Within r2SCAN+rVV10, a-Ge$_{15}$Te$_{35}$Se$_{50}$ (remark: a learned potential made the glass) is found to have a harmonic phonon specific heat at 500 K of 0.258 J/(g K) and a harmonic phonon specific heat at 600 K of 0.260 J/(g K).
Within r2SCAN+rVV10, amorphous Si70Al24B6 oxynitride with 68% N (remark: a learned potential made the glass) is found to have a harmonic phonon specific heat at 500 K of 0.982 J/(g K) and a harmonic phonon specific heat at 600 K of 1.05 J/(g K).
a-(TiO$_{2}$)$_{0.83}$(Nb$_{2}$O$_{5}$)$_{0.17}$ was studied in r2SCAN+rVV10 (remark: a learned potential made the glass), where its harmonic phonon specific heat at 100 K equals 0.224 J/(g K), its harmonic phonon specific heat at 150 K equals 0.357 J/(g K), its harmonic phonon specific heat at 200 K equals 0.462 J/(g K), its harmonic phonon specific heat at 250 K equals 0.542 J/(g K), its harmonic phonon specific heat at 300 K equals 0.601 J/(g K) and its harmonic phonon specific heat at 400 K equals 0.678 J/(g K).
a-(ZrO$_{2}$)$_{0.773}$(Al$_{2}$O$_{3}$)$_{0.227}$ was studied in r2SCAN+rVV10 (remark: a learned potential made the glass), where its harmonic phonon specific heat at 100 K equals 0.184 J/(g K), its harmonic phonon specific heat at 150 K equals 0.301 J/(g K), its harmonic phonon specific heat at 200 K equals 0.396 J/(g K), its harmonic phonon specific heat at 250 K equals 0.469 J/(g K), its harmonic phonon specific heat at 300 K equals 0.524 J/(g K) and its harmonic phonon specific heat at 400 K equals 0.595 J/(g K).
a-(SnO$_{2}$)$_{0.693}$(In$_{2}$O$_{3}$)$_{0.307}$ was studied in r2SCAN+rVV10 (remark: a learned potential made the glass), where its harmonic phonon specific heat at 100 K equals 0.158 J/(g K), its harmonic phonon specific heat at 150 K equals 0.233 J/(g K), its harmonic phonon specific heat at 200 K equals 0.291 J/(g K), its harmonic phonon specific heat at 250 K equals 0.335 J/(g K), its harmonic phonon specific heat at 300 K equals 0.366 J/(g K) and its harmonic phonon specific heat at 400 K equals 0.405 J/(g K).
amorphous Fe$_{64}$Ni$_{18}$Ta$_{8}$B$_{10}$ alloy was studied in r²SCAN (remark: a learned potential made the glass), where its harmonic phonon specific heat at 100 K equals 0.206 J/(g K), its harmonic phonon specific heat at 150 K equals 0.281 J/(g K), its harmonic phonon specific heat at 200 K equals 0.322 J/(g K), its harmonic phonon specific heat at 250 K equals 0.346 J/(g K), its harmonic phonon specific heat at 300 K equals 0.362 J/(g K) and its harmonic phonon specific heat at 400 K equals 0.378 J/(g K).
a-Ga$_{20}$Ge$_{25}$As$_{6}$Se$_{49}$ was studied in r2SCAN+rVV10 (remark: a learned potential made the glass), where its harmonic phonon specific heat at 100 K equals 0.225 J/(g K), its harmonic phonon specific heat at 150 K equals 0.272 J/(g K), its harmonic phonon specific heat at 200 K equals 0.295 J/(g K), its harmonic phonon specific heat at 250 K equals 0.307 J/(g K), its harmonic phonon specific heat at 300 K equals 0.314 J/(g K) and its harmonic phonon specific heat at 400 K equals 0.321 J/(g K).
a-Sb$_{33}$S$_{67}$ was studied in r2SCAN+rVV10 (remark: a learned potential made the glass), where its harmonic phonon specific heat at 500 K equals 0.392 J/(g K) and its harmonic phonon specific heat at 600 K equals 0.395 J/(g K).